[r²SCAN+SOC] PdLa₂S₃ (C2/c), free carriers (electrons): Seebeck coefficient α for a doping density of 1e+18/cm³ at 900 K = -526 μV/K, Seebeck coefficient α for a doping density of 1e+19/cm³ at 900 K = -331 μV/K, Seebeck coefficient α for a doping density of 1e+20/cm³ at 900 K = -158 μV/K, Seebeck coefficient α for a doping density of 1e+21/cm³ at 900 K = -77 μV/K
[HSE06+SOC] orthorhombic SiP (Cmc21), holes: Seebeck coefficient α for a doping density of 1e+18/cm³ at 900 K = 685 μV/K, Seebeck coefficient α for a doping density of 1e+19/cm³ at 900 K = 486 μV/K, Seebeck coefficient α for a doping density of 1e+20/cm³ at 900 K = 291 μV/K, Seebeck coefficient α for a doping density of 1e+21/cm³ at 900 K = 110 μV/K
[HSE06+SOC] AgTaO₇Se₂ (Cmcm), mobile holes (h⁺) (remark: The holes are so heavy that they may hop rather than move in bands, which the calculation assumes): Seebeck coefficient α for a doping density of 1e+18/cm³ at 900 K = 812 μV/K, Seebeck coefficient α for a doping density of 1e+19/cm³ at 900 K = 613 μV/K, Seebeck coefficient α for a doping density of 1e+20/cm³ at 900 K = 414 μV/K, Seebeck coefficient α for a doping density of 1e+21/cm³ at 900 K = 211 μV/K
[r²SCAN+SOC] Na₆Ge₂S₇ (C2/c), mobile holes (h⁺) (remark: The holes are so heavy that they may hop rather than move in bands, which the calculation assumes): Seebeck coefficient α for a doping density of 1e+18/cm³ at 900 K = 818 μV/K, Seebeck coefficient α for a doping density of 1e+19/cm³ at 900 K = 620 μV/K, Seebeck coefficient α for a doping density of 1e+20/cm³ at 900 K = 422 μV/K, Seebeck coefficient α for a doping density of 1e+21/cm³ at 900 K = 225 μV/K
[r²SCAN+SOC] HgS (P63/m), holes (remark: The undoped crystal's own electrons and holes change the coefficient by 10 μV/K or more up to 10¹⁸ per cm³ at 300 K, up to 10¹⁹ at 600 K and up to 10²⁰ at 900 K, and the second set's often at heavier doping and lower temperature too. Those values, of which some even have their sign reversed, hang on the gap, and on giving electrons and holes the same relaxation time. r2SCAN usually makes a gap too narrow. HSE06 gives these bands a gap of 0.67 eV): Seebeck coefficient α for a doping density of 1e+18/cm³ at 900 K = -40 μV/K, Seebeck coefficient α for a doping density of 1e+19/cm³ at 900 K = 37 μV/K, Seebeck coefficient α for a doping density of 1e+20/cm³ at 900 K = 155 μV/K, Seebeck coefficient α for a doping density of 1e+21/cm³ at 900 K = 46 μV/K
[r²SCAN+SOC] Lu₂Sn₂O₇ (lutetium stannate) (Fd-3m), mobile holes (h⁺): Seebeck coefficient α for a doping density of 1e+18/cm³ at 900 K = 858 μV/K, Seebeck coefficient α for a doping density of 1e+19/cm³ at 900 K = 659 μV/K, Seebeck coefficient α for a doping density of 1e+20/cm³ at 900 K = 461 μV/K, Seebeck coefficient α for a doping density of 1e+21/cm³ at 900 K = 264 μV/K
[HSE06+SOC] Ga₄ZnAs₄S (R3m), free carriers (electrons): Seebeck coefficient α for a doping density of 1e+18/cm³ at 900 K = -405 μV/K, Seebeck coefficient α for a doping density of 1e+19/cm³ at 900 K = -242 μV/K, Seebeck coefficient α for a doping density of 1e+20/cm³ at 900 K = -163 μV/K
[r²SCAN+SOC] Pt₄TiHf₂Sb₄ (I-42m), mobile holes (h⁺) (remark: The undoped crystal's own electrons and holes change the coefficient by 10 μV/K or more up to 10¹⁸ per cm³ at 900 K, and the second set's often at heavier doping and lower temperature too. Those values hang on the gap, and on giving electrons and holes the same relaxation time. HSE06 gives these bands a gap of 1.19 eV): Seebeck coefficient α for a doping density of 1e+18/cm³ at 900 K = 484 μV/K, Seebeck coefficient α for a doping density of 1e+19/cm³ at 900 K = 510 μV/K, Seebeck coefficient α for a doping density of 1e+20/cm³ at 900 K = 318 μV/K, Seebeck coefficient α for a doping density of 1e+21/cm³ at 900 K = 139 μV/K
[HSE06+SOC] ScAuSrSe₃ (P2₁/m), mobile holes (h⁺): Seebeck coefficient α for a doping density of 1e+18/cm³ at 900 K = 16 μV/K, Seebeck coefficient α for a doping density of 1e+19/cm³ at 900 K = 301 μV/K, Seebeck coefficient α for a doping density of 1e+20/cm³ at 900 K = 202 μV/K, Seebeck coefficient α for a doping density of 1e+21/cm³ at 900 K = 38 μV/K
[HSE06+SOC] Ag2TeS3 (Cc), holes: Seebeck coefficient α for a doping density of 1e+18/cm³ at 900 K = 774 μV/K, Seebeck coefficient α for a doping density of 1e+19/cm³ at 900 K = 575 μV/K, Seebeck coefficient α for a doping density of 1e+20/cm³ at 900 K = 378 μV/K, Seebeck coefficient α for a doping density of 1e+21/cm³ at 900 K = 192 μV/K
[r²SCAN+SOC] CrCa₂N₃ (P-1), free carriers (electrons) (remark: The undoped crystal's own electrons and holes change the coefficient by 10 μV/K or more up to 10¹⁹ per cm³ at 900 K, and the second set's often at heavier doping and lower temperature too. Those values hang on the gap, and on giving electrons and holes the same relaxation time. r2SCAN usually makes a gap too narrow. HSE06 gives these bands a gap of 2.04 eV): Seebeck coefficient α for a doping density of 1e+18/cm³ at 900 K = -434 μV/K, Seebeck coefficient α for a doping density of 1e+19/cm³ at 900 K = -546 μV/K, Seebeck coefficient α for a doping density of 1e+20/cm³ at 900 K = -366 μV/K, Seebeck coefficient α for a doping density of 1e+21/cm³ at 900 K = -173 μV/K
[r²SCAN+SOC] Bi₂CdSr (I4/mmm), free carriers (electrons) (remark: The undoped crystal's own electrons and holes change the coefficient by 10 μV/K or more up to 10²⁰ per cm³ at 300 K, up to 10²⁰ at 600 K and up to 10²¹ at 900 K, and the second set's often at heavier doping and lower temperature too. Those values hang on the overlap, and on giving electrons and holes the same relaxation time. r2SCAN can close a real gap. HSE06 gives these bands no gap): Seebeck coefficient α for a doping density of 1e+18/cm³ at 900 K = -75 μV/K, Seebeck coefficient α for a doping density of 1e+19/cm³ at 900 K = -76 μV/K, Seebeck coefficient α for a doping density of 1e+20/cm³ at 900 K = -76 μV/K, Seebeck coefficient α for a doping density of 1e+21/cm³ at 900 K = -44 μV/K
[HSE06+SOC] NbCu₂NaS₄ (Ama2), mobile holes (h⁺): Seebeck coefficient α for a doping density of 1e+18/cm³ at 900 K = 784 μV/K, Seebeck coefficient α for a doping density of 1e+19/cm³ at 900 K = 585 μV/K, Seebeck coefficient α for a doping density of 1e+20/cm³ at 900 K = 387 μV/K, Seebeck coefficient α for a doping density of 1e+21/cm³ at 900 K = 189 μV/K
[HSE06+SOC] W₃CrO₁₂ (P1), mobile holes (h⁺): Seebeck coefficient α for a doping density of 1e+18/cm³ at 900 K = 858 μV/K, Seebeck coefficient α for a doping density of 1e+19/cm³ at 900 K = 660 μV/K, Seebeck coefficient α for a doping density of 1e+20/cm³ at 900 K = 462 μV/K, Seebeck coefficient α for a doping density of 1e+21/cm³ at 900 K = 266 μV/K
[HSE06+SOC] Cu₂K₂GeS₄ (P2/c), free carriers (electrons): Seebeck coefficient α for a doping density of 1e+18/cm³ at 900 K = -569 μV/K, Seebeck coefficient α for a doping density of 1e+19/cm³ at 900 K = -373 μV/K, Seebeck coefficient α for a doping density of 1e+20/cm³ at 900 K = -199 μV/K, Seebeck coefficient α for a doping density of 1e+21/cm³ at 900 K = -90 μV/K
[r²SCAN+SOC] Zn3Se2S (Cc), electrons: Seebeck coefficient α for a doping density of 1e+18/cm³ at 900 K = -397 μV/K, Seebeck coefficient α for a doping density of 1e+19/cm³ at 900 K = -209 μV/K, Seebeck coefficient α for a doping density of 1e+20/cm³ at 900 K = -73 μV/K
[r²SCAN+SOC] SrYAgSe3 (Cmcm), electrons: Seebeck coefficient α for a doping density of 1e+18/cm³ at 900 K = -627 μV/K, Seebeck coefficient α for a doping density of 1e+19/cm³ at 900 K = -429 μV/K, Seebeck coefficient α for a doping density of 1e+20/cm³ at 900 K = -239 μV/K, Seebeck coefficient α for a doping density of 1e+21/cm³ at 900 K = -87 μV/K
[HSE06+SOC] BiAsS₃ (Pnma), free carriers (electrons): Seebeck coefficient α for a doping density of 1e+18/cm³ at 900 K = -613 μV/K, Seebeck coefficient α for a doping density of 1e+19/cm³ at 900 K = -419 μV/K, Seebeck coefficient α for a doping density of 1e+20/cm³ at 900 K = -228 μV/K, Seebeck coefficient α for a doping density of 1e+21/cm³ at 900 K = -80 μV/K
[r²SCAN+SOC] PtCa₂O₄ (Cmmm), mobile holes (h⁺): Seebeck coefficient α for a doping density of 1e+18/cm³ at 900 K = 771 μV/K, Seebeck coefficient α for a doping density of 1e+19/cm³ at 900 K = 573 μV/K, Seebeck coefficient α for a doping density of 1e+20/cm³ at 900 K = 376 μV/K, Seebeck coefficient α for a doping density of 1e+21/cm³ at 900 K = 184 μV/K
[HSE06+SOC] CdAg₂SiS₄ (I-42m), mobile holes (h⁺): Seebeck coefficient α for a doping density of 1e+18/cm³ at 900 K = 727 μV/K, Seebeck coefficient α for a doping density of 1e+19/cm³ at 900 K = 529 μV/K, Seebeck coefficient α for a doping density of 1e+20/cm³ at 900 K = 333 μV/K, Seebeck coefficient α for a doping density of 1e+21/cm³ at 900 K = 156 μV/K
[HSE06+SOC] In2SiTe6 (C2/c), electrons: Seebeck coefficient α for a doping density of 1e+18/cm³ at 900 K = -648 μV/K, Seebeck coefficient α for a doping density of 1e+19/cm³ at 900 K = -470 μV/K, Seebeck coefficient α for a doping density of 1e+20/cm³ at 900 K = -273 μV/K, Seebeck coefficient α for a doping density of 1e+21/cm³ at 900 K = -90 μV/K
[HSE06+SOC] NbGaBaO₅ (C2/c), mobile holes (h⁺): Seebeck coefficient α for a doping density of 1e+18/cm³ at 900 K = 829 μV/K, Seebeck coefficient α for a doping density of 1e+19/cm³ at 900 K = 631 μV/K, Seebeck coefficient α for a doping density of 1e+20/cm³ at 900 K = 433 μV/K, Seebeck coefficient α for a doping density of 1e+21/cm³ at 900 K = 238 μV/K
[HSE06+SOC] In₂S₃ (indium(III) sulfide) (Cmc2₁), mobile holes (h⁺): Seebeck coefficient α for a doping density of 1e+18/cm³ at 900 K = 790 μV/K, Seebeck coefficient α for a doping density of 1e+19/cm³ at 900 K = 591 μV/K, Seebeck coefficient α for a doping density of 1e+20/cm³ at 900 K = 393 μV/K, Seebeck coefficient α for a doping density of 1e+21/cm³ at 900 K = 196 μV/K
[HSE06+SOC] SrHI (strontium hydride iodide) (P4/nmm), mobile holes (h⁺): Seebeck coefficient α for a doping density of 1e+18/cm³ at 900 K = 615 μV/K, Seebeck coefficient α for a doping density of 1e+19/cm³ at 900 K = 418 μV/K, Seebeck coefficient α for a doping density of 1e+20/cm³ at 900 K = 229 μV/K, Seebeck coefficient α for a doping density of 1e+21/cm³ at 900 K = 95 μV/K